Simulation summary

Calculations on Al_Zn (site 2 of 3) in Mg3Zn3S4Se2 (P3m1) (1 out of 12) with r²SCAN yield a cell parameter a of 3.993 Å, a cell length c of 19.43 Å, a ⟨d⟩ from the doped site to its 4 NNs of 2.323 Å and a relative change in mean atomic volume of 0.615 %. With r²SCAN, we obtain for Pd2NiZn (Fm-3m) a cell parameter a of 5.982 Å. With r²SCAN, we obtain for Bi_Ge (next to 5 Ge, 2 Ta and 3 W) in Ta2WGe6 (C222) (1 out of 24) a cell parameter a of 4.950 Å, a unit-cell parameter b of 8.652 Å, a cell length c of 6.748 Å, a ⟨d⟩ from the doped site to its 10 NNs of 2.892 Å and a relative change in mean atomic volume of 2.209 %. With r²SCAN, we obtain for Fe_Li in LiNbO3-type lithium tantalate (1 out of 8) a cell parameter a of 5.148 Å, a cell length c of 13.83 Å and a relative change in mean atomic volume of 0.674 %. With r²SCAN, we obtain for Ag_Au (next to 5 Au, 4 Sc and 1 V) in ScVAu4 (P4/mmm) (1 out of 16) a cell parameter a of 3.479 Å, a cell length c of 8.641 Å, a ⟨d⟩ from the doped site to its 10 NNs of 2.867 Å and a relative change in mean atomic volume of -0.110 %. Calculations on Hf5MoFe4 (P4/mmm) with r²SCAN yield a cell parameter a of 3.148 Å, a cell length c of 15.99 Å, a mass per unit volume of 12.69 g cm⁻³, an average nearest-neighbor distance of 2.724 Å and a shortest nearest-neighbor distance of 2.699 Å. Calculations on Bi_Sn (site 1 of 2) in Sn3SiO8 (Immm) (1 out of 9) with r²SCAN yield a cell parameter a of 6.197 Å, a unit-cell parameter b of 6.555 Å, a cell length c of 6.628 Å, a ⟨d⟩ from the doped site to its 6 NNs of 2.174 Å and a relative change in mean atomic volume of 2.285 %. Calculations on Li_Ge in stannite copper zinc germanium selenide (I-42m) (1 out of 4) with r²SCAN yield a cell parameter a of 5.524 Å, a cell length c of 11.38 Å, a ⟨d⟩ from the doped site to its 4 NNs of 2.431 Å and a relative change in mean atomic volume of -0.297 %. Calculations on Si_Ga in InGa2As2Sb (I-4m2) (1 out of 10) with r²SCAN yield a cell parameter a of 4.225 Å, a cell length c of 18.00 Å, a ⟨d⟩ from the doped site to its 4 NNs of 2.518 Å and a relative change in mean atomic volume of 0.675 %. Calculations on Ti3PdAl2 (Cmmm) with r²SCAN yield a cell parameter a of 3.819 Å, a unit-cell parameter b of 11.83 Å and a cell length c of 4.173 Å. With r²SCAN, we obtain for Y3Ru4Bi (C2/m) a cell parameter a of 8.260 Å, a unit-cell parameter b of 4.771 Å, a cell length c of 8.216 Å, a mass per unit volume of 9.576 g cm⁻³, an average nearest-neighbor distance of 2.843 Å and a mean bond length at the Bi site for 8-fold coordination of 2.894 Å. With r²SCAN, we obtain for Mg5Ag4Cu (P4/mmm) a cell parameter a of 3.276 Å and a cell length c of 16.28 Å. With r²SCAN, we obtain for Ni_Pt (10-fold site) in CaPt4Ga6 (P-6m2) (1 out of 12) a cell parameter a of 7.350 Å, a cell length c of 3.949 Å, a ⟨d⟩ from the doped site to its 10 NNs of 2.709 Å and a relative change in mean atomic volume of -1.035 %. Calculations on S_As (site 1 of 4) in Ga2Al2B3As7 (I-4m2) (dopant: S, 7.14%) with r²SCAN yield a cell parameter a of 3.730 Å, a cell length c of 37.83 Å, a ⟨d⟩ from the doped site to its 4 NNs of 2.421 Å and a relative change in mean atomic volume of 0.575 %. Calculations on Hf4Pd4Te15Cl (P3m1) with r²SCAN+rVV10 yield a cell parameter a of 7.932 Å and a cell length c of 12.38 Å. With r²SCAN+D3(BJ), we obtain for Cl_S (site 3 of 3) in ZrSn2S3Se3 (P3m1) (1 out of 12) a cell parameter a of 3.755 Å, a cell length c of 18.25 Å, a ⟨d⟩ from the doped site to its 3 NNs of 2.776 Å and a relative change in mean atomic volume of 0.668 %. With r²SCAN, we obtain for Pb_As in TaNb5AsP5 (P1) (1 out of 4) a cell parameter a of 3.363 Å, a unit-cell parameter b of 3.378 Å, a cell length c of 17.48 Å, a ⟨d⟩ from the doped site to its 6 NNs of 2.735 Å and a relative change in mean atomic volume of 1.229 %. With r²SCAN, we obtain for Sb_Ir in L10 VIr (P4/mmm) (1 out of 16) a cell parameter a of 2.732 Å, a cell length c of 3.706 Å, a ⟨d⟩ from the doped site to its 12 NNs of 2.788 Å and a relative change in mean atomic volume of 1.340 %. Calculations on N_C in tetragonal yttrium dicarbide (1 out of 16) with r²SCAN yield a cell parameter a of 3.666 Å, a cell length c of 6.165 Å, an average distance from the dopant atom to the nearest neighboring atom of 1.298 Å and a relative change in mean atomic volume of -0.830 %. With r²SCAN, we obtain for Bi_Sb in HgSb2 (P-3m1) (dopant: Bi, 5.56%) a cell parameter a of 4.258 Å, a cell length c of 5.737 Å, a ⟨d⟩ from the doped site to its 6 NNs of 3.122 Å and a relative change in mean atomic volume of 0.539 %. With PBEsol, we obtain for Sb_Mn in Heusler MnCo2Ge (1 out of 8) a cell parameter a of 5.706 Å, a ⟨d⟩ from the doped site to its 8 NNs of 2.487 Å and a relative change in mean atomic volume of 2.856 %. Calculations on Pb_Sn (next to 6 Se) in HfSnS2Se2 (P3m1) (1 out of 8) with r²SCAN+D3(BJ) yield a cell parameter a of 3.730 Å, a cell length c of 24.30 Å, a ⟨d⟩ from the doped site to its 6 NNs of 2.754 Å and a relative change in mean atomic volume of 0.358 %. Calculations on Pb4Sn2S3Se3 (Pmm2) with r²SCAN yield a cell parameter a of 4.253 Å, a unit-cell parameter b of 6.025 Å and a cell length c of 12.83 Å. Calculations on Zr_Mo (site 1 of 2) in β-magnesium molybdate (1 out of 4) with HSE06 yield a cell parameter a of 10.48 Å, a unit-cell parameter b of 9.369 Å, a cell length c of 7.190 Å, a ⟨d⟩ from the doped site to its 4 NNs of 1.997 Å and a relative change in mean atomic volume of 3.025 %.